First-principles data

| Compound | Space group | System | Method | Result |
|---|---|---|---|---|
| monoclinic Pt3TiTeSe7 | No. 8 | under biaxial strain of -0.8% in the (001) plane | rev-vdW-DF2 | DOS within ~0.4 eV of EF 0.314 states/eV per atom; E(ε) − E(0) 0.746 meV per atom; mean in-plane stress (negative in compression) -0.617 GPa |
| hexagonal CrV2WN4 | No. 187 | - | SOGGA | DOS within ~0.2 eV of EF 0.530 states/eV per atom |
| cubic HfZrOsCo | No. 216 | - | PBEsol | DOS within ~0.2 eV of EF 0.503 states/eV per atom; mean magnitude of the group velocity on the Fermi surface 4.081 10⁵ m/s; spin polarization near the Fermi level 39.51 %; shear modulus (VRH average) 78.87 GPa; E_Hill 208.2 GPa; elastic constant C11 299.9 GPa |
| orthorhombic Ba4AsI5 | No. 71 | - | HSE06 | calculated minimum direct energy gap 2.179 eV |
| Sn9C7 | P3m1 | - | HSE06 | DOS within ~0.4 eV of EF 0.204 states/eV per atom |
| K3BSb2 | C2/c | - | PET-MAD-S 1.6 (machine-learned potential) | heat of formation -0.3 eV/atom |
| cubic LiZrPtGa | No. 216 | - | MACE-MPA-0 (machine-learned potential) | vL (polycrystal) 4.933 km/s; polycrystalline shear wave velocity 2.515 km/s; elastic-constant Debye temperature TD 334.3 K |
| orthorhombic AuSnBi | No. 70 | - | PBEsol | DOS within ~0.4 eV of EF 0.413 states/eV per atom |